DFT results

With r²SCAN+rVV10, for the best-conducting or the mean polarisation, we obtain for ScHfSb (space group P4/nmm) (wavelength: 775, thickness: 10) (remark: above a zero of ε1 at 1.26 eV that is too damped to count) a lowest plasmon energy (best-conducting or mean polarization) of 16.93 eV.
With r²SCAN, for the best-conducting or the mean polarisation, we obtain for Sc3RhSi3 (space group Pnma) (remark: above a zero of ε1 at 0.21 eV that is too damped to count) a lowest plasmon energy (best-conducting or mean polarization) of 17.29 eV.
Calculations on Hf8 N2 O1 (space group C2/m, no. 12) with r²SCAN, for the best-conducting or the mean polarisation (remark: above a zero of ε1 at 0.62 eV that is too damped to count) yield a lowest plasmon energy (best-conducting or mean polarization) of 17.92 eV.
Calculations on Sr2 Te6 Y3 (space group C2/m, no. 12) with r²SCAN+rVV10, for the best-conducting or the mean polarisation yield a lowest plasmon energy (best-conducting or mean polarization) of 1.00 eV.